DFT results

r²SCAN gives RbO3Cl (space group R3m) a computed smallest direct gap of 5.735 eV.